Simulation summary

When the (100) surface of RbLiBr2 (P4/nmm) (10.0 Å film) is calculated with GGA-PBEsol, the ionization potential (IP) is 6.28 eV.